Simulation summary

Q: What does HSE06 give for orthorhombic ordered Mg₀.₅Zn₀.₅InNS [Pca2₁] (carriers: electrons)?
A: The electron mass in HSE06, in the lightest direction is 0.17 mₑ, the electron mass in HSE06, in the heaviest direction is 0.33 mₑ, the assured density-of-states mass of the electrons in HSE06 is 0.21 mₑ, the complexity factor of the electrons in HSE06 is 1, the assured complexity factor of the electrons in HSE06 is 1 and the least vertical distance from the electrons' band to the next, near its edge, in HSE06 is 1.94 eV.

Q: What does r2SCAN+rVV10 give for Im-3m Mo(111) on Pnma GeSe(100) (remark: this method failed a lab check: work of separation)?
A: The work of separation is 2.83 J/m².

Task: estimate the r2SCAN+rVV10 with HSE06 band edges result for lanthanum copper oxysulfide (001) [P4/nmm] on a strontium bismuth tantalate (100) [Cmc2₁] substrate.
Answer: valence offset (film less substrate) 2.53 eV and conduction offset (film less substrate) 1.65 eV

Q: What does r2SCAN give for orthorhombic NbTiB₂ [Amm2]?
A: The net magnetic moment is 0.0 μB/atom.

Q: What does r2SCAN+rVV10 with HSE06 band edges give for nickel (001)/scheelite-structured calcium tungstate (112)?
A: The electron barrier is 1.15 eV.

Q: What does r2SCAN+rVV10 give for tungsten carbide (101̄0) [P6̄m2]/lithium hydride (100) [Fm3̄m]?
A: The shortest distance across is 2.36 Å and the interface dipole is 0.742 eV.

Q: What does r2SCAN+rVV10 give for yttrium oxyfluoride (0001) [R3̄m]/aluminum carbide (0001) [R3̄m]?
A: The work of separation is 0.454 J/m², the shortest distance across is 1.93 Å and the interface dipole is -0.766 eV.

Task: estimate the r2SCAN+rVV10 result for zinc selenide (110) [F4̄3m]/scandium(III) selenide (001) [Fddd].
Answer: work of separation 1.00 J/m², shortest distance across 2.43 Å and interface dipole 0.329 eV

Task: estimate the r2SCAN result for trigonal Nb₂YK₂CsO₈ [P3̄m1].
Answer: strain at the best match to 4H-SiC(0001) that keeps its symmetry 0.2 %, smallest cell that fits 4H-SiC(0001) within 2% 33 Å², strain at the best simple match to 4H-SiC(0001) that keeps its symmetry 0.2 % and strain at the best simple match to 4H-SiC(0001) 0.2 %

Task: estimate the r2SCAN+rVV10 with HSE06 band edges result for aluminum nitride (112̄0) [P6₃mc] on a gallium oxide (011̄2) [R3̄c] substrate.
Answer: valence offset (film less substrate) 0.784 eV and conduction offset (film less substrate) 1.79 eV
In the lab, the interface of AlN with Ga2O3 shows a valence band offset of 0.72 eV (Ga2O3's edge is the higher, AlN by thermal ALD, XPS Kraut method). In the lab, the interface of AlN with Ga2O3 (β) shows a conduction band offset of 1.75 eV (in size, (-201) face, Ga2O3 grown on sapphire).

Q: What does r2SCAN+rVV10 give for cubic Y₆CaTe₈ [Fm3̄m]?
A: The mass that the first step takes up as Mg is 3.0 %.

Q: What does r2SCAN+rVV10 give for tungsten mononitride (0001) [P6̄m2]/samarium (0001) [P6₃/mmc]?
A: The work of separation is 5.55 J/m², the shortest distance across is 2.22 Å and the contact potential is 3.99 eV.

Task: estimate the r2SCAN+rVV10 with HSE06 band edges result for barium zirconate (100) [Pm3̄m] on a lanthanum phosphide (100) [Fm3̄m] substrate.
Answer: valence offset (film less substrate) -3.46 eV and conduction offset (film less substrate) 1.15 eV

Q: What does r2SCAN give for Ta3C [C2/m]?
A: The density is 15.19 g/cm³, the energy above competing phases is 120 meV/atom, the cohesive energy is 8.28 eV/atom and the states at Fermi level is 0.44 per eV per atom.

Q: What does r2SCAN+rVV10 give for iridium oxide (101) [P4₂/mnm]/beryllium (101̄1) [P6₃/mmc], fit 3?
A: The work of separation is 4.75 J/m², the shortest distance across is 1.56 Å and the contact potential is 0.210 eV.

Task: estimate the r2SCAN+rVV10 result for CdZnTe₂ (100) [P4̄m2] [zincblende (110)]/barium orthotitanate (101̄) [P2₁/c].
Answer: work of separation 0.759 J/m², shortest distance across 1.91 Å and interface dipole 1.80 eV